Calculated properties

interstitial B at the coincidence interface of Al3Sc(111) with Ru(0001), most stable interstitial site, one solute atom per 0.87 nm², matched at 3:13 surface cells, rotated by 16.1°, Ru strained by 2.7% and 2.7% / DFT-r2SCAN (remark: not checked against measurements; an idealized interface, with no sites tried inside the Ru) / segregation energy from an interstitial site in bulk Al3Sc (negative if bound) -1.38 eV
interstitial F at the Σ5 symmetric tilt grain boundary (310)[001] in Al3Sc with the L12 (Cu3Au) structure, 1 solute atom per 1.06 nm² / DFT-r2SCAN (remark: not checked against measurements) / segregation energy from an interstitial site in bulk Al3Sc (negative if bound) (most stable site) -1.47 eV
interstitial B at the coincidence interface of Al3Sc(111) with Ti-terminated TiN(111), most stable interstitial site, one solute atom per 0.87 nm², matched at 1:4 surface cells, rotated by 0°, TiN strained by -3.4% and -3.4% / DFT-r2SCAN (remark: not checked against measurements; an idealized interface, with no sites tried inside the TiN) / segregation energy from an interstitial site in bulk Al3Sc (negative if bound) -0.46 eV
interstitial H at the coincidence interface of Al3Sc(111) with two sheets of graphene, most stable interstitial site, one solute atom per 0.87 nm², matched at 3:16 surface cells, rotated by 30°, graphene strained by 1.8% and 1.8% / r2SCAN+rVV10 (remark: not checked against measurements; an idealized interface, with no sites tried inside the graphene) / segregation energy from an interstitial site in bulk Al3Sc (negative if bound) -1.22 eV
oxygen interstitial at the coincident-site interface joining Al3Sc(111) to the Ta-terminated WC-type TaN(0001) face, one solute atom per 0.87 nm², with TaN strained -1.6% and -1.6% to fit a 1:4 surface-cell match at 0° rotation / DFT-PBEsol (remark: not checked against measurements; an idealized interface, with no sites tried inside the TaN) / segregation energy from an interstitial site in bulk Al3Sc (negative if bound) (most stable site) -0.17 eV
interstitial N at the coincidence interface of Al3Sc(111) with O-terminated α-quartz SiO2(0001), one solute atom per 0.87 nm², with SiO2 strained 1.7% and 1.7% to fit a 3:4 surface-cell match at 30° rotation / DFT-PBEsol (remark: not checked against measurements; an idealized interface, with no sites tried inside the SiO2; the partner has distorted; a lower structure may exist) / segregation energy from an interstitial site in bulk Al3Sc (negative if bound) (most stable site) -1.57 eV
interstitial N at the coincidence interface of Al3Sc(111) with Si-terminated 3C-SiC(111), one solute atom per 1.16 nm², with SiC strained 4.1% and 4.1% to fit a 4:13 surface-cell match at 13.9° rotation / DFT-PBEsol (remark: not checked against measurements; an idealized interface, with no sites tried inside the SiC) / segregation energy from an interstitial site in bulk Al3Sc (negative if bound) (most stable site) -1.45 eV
interstitial N at the metastable form of the coincidence interface of Al3Sc(111) with N-terminated wurtzite AlN(000-1), one solute atom per 1.16 nm², with AlN strained 3.2% and 3.2% to fit a 4:13 surface-cell match at 13.9° rotation / DFT-r2SCAN (remark: not checked against measurements; an idealized interface, with no sites tried inside the AlN; the clean interface may be only metastable) / segregation energy from an interstitial site in bulk Al3Sc (negative if bound) (most stable site) -2.01 eV
interstitial B at the coincidence interface of Al3Sc(111) with Ti(0001), one solute atom per 0.87 nm², matched at 1:4 surface cells, rotated by 0°, Ti strained by -1.6% and -1.6% / RPBE (remark: not checked against measurements; an idealized interface, with no sites tried inside the Ti) / segregation energy from an interstitial site in bulk Al3Sc (negative if bound) (most stable site) -1.09 eV